DFT results

YSi₂TaO₈ in #119 by DFT (PBEsol) => lattice constant a 6.665 Å, lattice constant c 5.934 Å
YLuO₃ in #161 by DFT (PBE) => elastic constant C44 71.09 GPa, Poisson's ratio (Hill average) 0.296, longitudinal speed of sound in a polycrystal 5.708 km/s, transverse speed of sound in a polycrystal 3.074 km/s, elastic Debye temperature 422.6 K
VAlO₃ in #148 by AM05 (remark: doubtful) => density of states within about 0.4 eV of the Fermi level 0.390 states/eV per atom, spin polarisation near the Fermi level 85.52 %
ordered W₀.₇₅Mo₀.₂₅Te₂ in #6 by DFT (PBE) => calculated band gap 0.00 eV
InOCl in #59, 2D sheet, 2 layers by HSE06 hybrid DFT => calculated band gap 3.99 eV
BN in F-43m, (110) surface, 3.8 Å film by r2SCAN meta-GGA => electron affinity 5.44 eV; vs experiment: BN (cubic, F-43m): electron affinity -0.3 eV
ThAl3 in P63/mmc by MACE-MPA-0 (machine-learned potential) => elastic constant C44 61.89 GPa, highest zone-centre vibration of the computed cell 313.7 cm⁻¹, Poisson's ratio (Hill average) 0.312, longitudinal speed of sound in a polycrystal 5.003 km/s, transverse speed of sound in a polycrystal 2.617 km/s, elastic Debye temperature 315.9 K
ordered Sn₀.₅Ge₀.₅O₂ (010) in #65, 16.4 Å film by HSE06@PBE => calculated band gap 2.43 eV
ordered ZnS₀.₆Se₀.₄ in #119, Ga_{Zn} defect (next to 4 S), 1 in 25 by r2SCAN+D3(BJ)-ATM (remark: doubtful: it includes the strain energy of another functional's geometry) => substitution energy 1.84 eV
ordered Mg₀.₅Hg₀.₅Te in #160 by revTPSS => calculated smallest direct gap 0.422 eV
MoAl₂ in #65, Ga_{Al} defect (site 2 of 3), 1 in 36 by PET-OMat-S (machine-learned potential) => substitution energy 0.18 eV
ordered WGe₀.₅Si₁.₅ (001) in #74, 4.0 Å film by MACE-MPA-0 (machine-learned potential) => surface energy 1.89 J/m2
rock-salt HfN (110), 14.5 Å film by DFT (PBE) => calculated band gap 0.00 eV; vs experiment: bulk HfN (Fm-3m): band gap 0 eV (a metal, no gap)
AuGaAl in #166, Alᵢ⁰ defect, 24-atom cell, from the pure elements by PET-OMAD-S (machine-learned potential) => formation energy 1.02 eV
hexagonal Na₃Bi (0001) in #194, 4.8 Å film by DFT (PBEsol) => mean distance to the nearest neighbour 3.101 Å, distance between the film's outermost nuclei 3.079 Å, shortest distance between two atoms 3.079 Å
CdZnS2 in P3m1, (11-20) surface, 7.9 Å film by WC => surface energy 0.42 J/m2
ordered W₀.₅Mo₀.₅Te₂ in #187, Hᵢ⁰ defect, 24-atom cell, from the pure elements by PBE+D3(BJ) => formation energy 0.52 eV
α-SnO, Hᵢ⁰ defect, under -0.75% of biaxial strain in the (001) plane, 32-atom cell by PBE+D3(BJ) => density of states within about 0.4 eV of the Fermi level 0.075 states/eV per atom
GeSc₂Se₂Te₂ (100) in #44, 8.4 Å film by HSEsol => electron affinity 3.81 eV
MnNi3, (111) film, about 8 Å thick, with Pt for the outermost Ni by DFT (PBE) => density of states within about 0.2 eV of the Fermi level 2.187 states/eV per atom
γ-Ge3N4 in Fd-3m, S substituting for N, 1 in 16 by DFT (PBEsol) => lattice constant a 8.366 Å, mean distance from the doped site to its 4 nearest neighbours 2.316 Å, change in volume per atom 4.934 %
InAlO₃ in #8 by DFT (PBE) => volume 11.7 Å³/atom
Si₅C (100) in #119, 5.4 Å film, hydrogen-capped by PET-OMAD-S (machine-learned potential) => surface energy relative to the bulk and H2 molecules -0.203 J/m²
SnPt₂Se₆ in #12 by DFT (PBE) (remark: doubtful: it includes the strain energy of another functional's geometry) => formation energy -0.35 eV/atom